{"compound": "(NH3OH)2TiF6·2H2O", "space_group": "P21/c", "method": "r²SCAN", "r2SCAN-calculated gap in the absence of spin-orbit effects [eV]": 4.30}
{"compound": "CsCd3Br7", "space_group": "C2/m", "method": "r²SCAN with spin–orbit coupling", "r2SCAN gap with SOC [eV]": 2.42}
{"compound": "Ti6Sb2P", "space_group": "P-62m, hexagonal", "method": "r²SCAN", "remark": "metallic, and in good metals electrons carry most of the heat", "Pugh's ductility index (B/G)": 2.14, "longitudinal sound velocity [km s⁻¹]": 5.97, "v_t [km s⁻¹]": 3.20, "mean sound velocity v_m [km s⁻¹]": 3.58, "T_Debye [K]": 411, "minimum lattice thermal conductivity [W/(m K)]": 1.0}
{"compound": "VNa2CsO4", "space_group": "I-42m, tetragonal", "method": "r²SCAN", "m_e* [m_0]": 2.10}
{"compound": "Al5Cu3La2", "space_group": "Ibam, orthorhombic", "method": "r²SCAN", "elastic constant C11 [GPa]": 128, "elastic constant C12 [GPa]": 67.4, "elastic constant C13 [GPa]": 67.7, "elastic constant C22 [GPa]": 138, "elastic constant C23 [GPa]": 52.2, "elastic constant C33 [GPa]": 141}
{"compound": "Tc2Ca6N6H", "space_group": "R-3, rhombohedral", "method": "r²SCAN", "Ca 3d contribution to N(E_F) in states per eV per Ca atom": 0.33, "Tc 4d contribution to N(E_F) in states per eV per Tc atom": 1.21, "N 2p contribution to N(E_F) in states per eV per N atom": 0.20, "H 1s contribution to N(E_F) in states per eV per H atom": 0.003}
{"compound": "ZnCa2TeO6", "space_group": "R-3, rhombohedral", "method": "HSE", "theoretical smallest direct gap [eV]": 4.19, "theoretical band-gap energy (incl. SOC) [eV]": 4.15, "theoretical minimum direct band gap with spin-orbit coupling [eV]": 4.18}
{"compound": "Ni5Te4O12Cl2", "space_group": "C2/c, monoclinic", "method": "r²SCAN+U+rVV10", "total magnetic moment per atom [μ_B/atom]": 0.00}